DFT results

[r2SCAN meta-GGA] La₃AsO₆ (Cmc2₁): density = 5.75 g/cm³, energy above competing phases = 43 meV/atom, cohesive energy = 6.30 eV/atom
[r2SCAN meta-GGA] Y₂FeC₂ (C2/m): density = 5.34 g/cm³, energy above competing phases = 28 meV/atom, cohesive energy = 5.97 eV/atom, states at Fermi level = 0.46 per eV per atom